Computed values

Formula & Space group & Functional & E$_{form}$ [eV/atom] \\
\hline
Cs$_2$CaSnCl$_6$ & Fm$\bar{3}$m & r2SCAN+rVV10 & -2.18 \\
TiNbV$_4$ & F$\bar{4}$3m & DFT (r2SCAN) & 0.02 \\
SrFeSi & P4/nmm & r2SCAN+rVV10 & -0.26 \\
PtSnS & P2$_1$3 & DFT (r2SCAN) & -0.66 \\
RbSbCl$_4$ & P2$_1$/c & r2SCAN+rVV10 & -1.53 \\
ZrTi$_4$Ni$_2$ & Cmmm & DFT (r2SCAN) & -0.17 \\
La$_2$NiRhB$_2$N$_2$ & P$\bar{4}$m2 & DFT (r2SCAN) & -1.16 \\
YTaRh$_2$Sb$_2$ & Pmn2$_1$ & DFT (r2SCAN) & -0.91 \\
Hf$_4$Zn$_3$Ga & Pmmm & DFT (r2SCAN) & -0.27 \\
KAg$_2$ZnF$_5$ & Immm & DFT (r2SCAN) & -2.04 \\
Th$_2$H$_2$Se$_3$ & Immm & DFT (r2SCAN) & -1.52 \\
MnFe3V2(PO4)6 & P1 & r2SCAN+U & -2.30 \\
TlSn$_2$VCl$_8$ & P$\bar{1}$ & r2SCAN+U+rVV10 & -1.25 \\
NbFeB & Pmma & DFT (r2SCAN) & -0.49 \\
RbCaCdF6 & Imma & DFT (r2SCAN) & -2.85 \\
Sc3TiCu4 & P4/mmm & DFT (r2SCAN) & -0.21 \\